Crystal, Case, Functional, Remark, Bond dissociation energy D_0 [eV]
the gas-phase dissociation TeOCl → TeCl + O, -, CCSD(T)//ωB97X-D3(BJ), not checked against measurements, 3.63
gas-phase dissociation NiCl2(OMe2) → NiCl(OMe2) + Cl, -, PBE0-D3(BJ)//ωB97X-D3(BJ), not checked against measurements, 3.40
gas-phase dissociation GeMe3(NSi2H6) → GeMe3 + NSi2H6, -, ωB97M-V//ωB97X-D3(BJ), not checked against measurements, 4.18
gas-phase dissociation SiMe3(acac) → SiMe2(acac) + CH3, acac: acetylacetonato, B2GP-PLYP-D3(BJ)//ωB97X-D3(BJ), not checked against measurements, 1.83
gas-phase dissociation Ga(vinyl)3 → Ga(vinyl)2 + C2H3, -, CCSD(T)//ωB97X-D3(BJ), not checked against measurements, 3.72
the gas-phase dissociation AlMe2(nPr) → AlMe(nPr) + CH3, -, r²SCAN-D4//ωB97X-D3(BJ), not checked against measurements, 3.26
unimolecular decomposition of PH2(OH)(g) to PH(OH)(g) and H(g), -, B2GP-PLYP-D3(BJ)//ωB97X-D3(BJ), not checked against measurements, 3.15
reaction CF3CF=CH2(g) → CH2CFCF2(g) + F(g), "parent molecule: 2,3,3,3-tetrafluoropropene", ωB97M-V//ωB97X-D3(BJ), not checked against measurements, 5.00
the gas-phase dissociation SnH2(OH2) → SnH(OH2) + H, -, B2GP-PLYP-D3(BJ)//ωB97X-D3(BJ), not checked against measurements, 2.65
InCl2(OH2)(g) dissociating to InCl2(g) and H2O(g), -, PBE0-D3(BJ)//ωB97X-D3(BJ), not checked against measurements, 0.59
gas-phase dissociation GaMe2(NH3) → GaMe2 + NH3, -, r²SCAN-D4//ωB97X-D3(BJ), not checked against measurements, 0.60
gas-phase dissociation Ru(allyl)Cl(CO)2 → RuCl(CO)2 + allyl, -, r²SCAN-D4//ωB97X-D3(BJ), not checked against measurements, 2.11